Computed values

Fe₂NdGe₂ (space group I4/mmm) was studied in r2SCAN, where its E_f equals -0.46 eV per atom.